Computed values

La2TiInO6 (P4/mmm)
functional: LAK
remark: doubtful: it includes the strain energy of another functional's geometry
energy of formation: -3.04 eV per atom

Fe2Tl (Cmmm)
functional: GGA-PBEsol
remark: not the ground state
energy of formation: 0.56 eV per atom

HgZnSiTe4 (I-4)
functional: PET-OMAD-S (machine-learned potential)
energy of formation: -0.15 eV per atom

AlIn₃NiTm (I4mm)
functional: GGA-PBE
energy of formation: -0.28 eV per atom

ordered LiMg₀.₅Zn₀.₅H₃ (Fm3̄m)
functional: PET-OMat-S (machine-learned potential)
energy of formation: -0.06 eV per atom

A15 IrTi₃
functional: GGA-PBEsol
remark: doubtful: it includes the strain energy of another functional's geometry
energy of formation: -0.58 eV per atom

NbSbCl (P3m1)
functional: DFT-LDA
remark: doubtful: it includes the strain energy of another functional's geometry
energy of formation: -0.66 eV per atom

Co8GeN (P-42m)
functional: PET-OMat-S (machine-learned potential)
energy of formation: 0.30 eV per atom

ordered Na₀.₅Li₀.₅Ta₀.₅Nb₀.₅O₃ (R3)
functional: r²SCAN
energy of formation: -2.83 eV per atom

CuZnPb2O6 (R3)
functional: MACE-MPA-0 (machine-learned potential)
energy of formation: -1.01 eV per atom

AgAuSn8 (C222)
functional: SevenNet-0 (machine-learned potential)
remark: doubtful: it relaxed to a cell whose proportions differ from the given one's by over 8%
energy of formation: -0.05 eV per atom

SnCuO2 (P4mm)
functional: PBE+D3(BJ)
energy of formation: -0.79 eV per atom